Computed values

- alpha-Li₂ZnGeS₄: r2SCAN meta-GGA electron band mass 1.10 m0
- monoclinic K₄IrO₄ [C2/m, monoclinic]: r2SCAN meta-GGA electron band mass 21.00 m0
- cubic sodium niobate [Pm3̄m, cubic]: r2SCAN meta-GGA electron band mass 0.45 m0
- AgCSO3F3 [R-3]: r2SCAN+rVV10 electron band mass 1.20 m0
- cubic Cs₂BaCdI₆ [Fm3̄m, cubic]: r2SCAN+rVV10 electron band mass 0.37 m0
- LiIn5Cl6 [C2/m]: r2SCAN+rVV10 electron band mass 0.41 m0
- LiPbP3O9 [P-1]: r2SCAN meta-GGA electron band mass 1.30 m0
- orthorhombic HgZnSe₂ [Pnma, orthorhombic]: r2SCAN+rVV10 electron band mass 0.16 m0
- monoclinic Li₃Cd₂RuO₆ [C2/m, monoclinic]: r2SCAN meta-GGA electron band mass 2.60 m0
- monoclinic Cs₃Y₂NpTe₆ [C2/m, monoclinic]: r2SCAN+rVV10 electron band mass 0.49 m0
- monoclinic RbTl₂InBr₄ [P2/m, monoclinic]: r2SCAN+rVV10 electron band mass 0.37 m0
- trigonal Mg₃In₂S₆ [P3m1, trigonal]: r2SCAN+rVV10 electron band mass 0.31 m0